Calculated properties

When TaVO4 (010) (Cmmm, #65) (film thickness 13.3 Å) is calculated with PBEsol, the density of states within about 0.2 eV of the Fermi level is 0.529 states/eV per atom, the spin polarisation near the Fermi level is 93.41 % and the largest spin moment on one atom is 1.345 μB.
We ran PBE on a thin film exposing the (110) face of PdMg (around 9 angstroms thick, outermost magnesium swapped out for indium) (remark: doubtful) and found that its density of states within about 0.2 eV of the Fermi level is 0.452 states/eV per atom.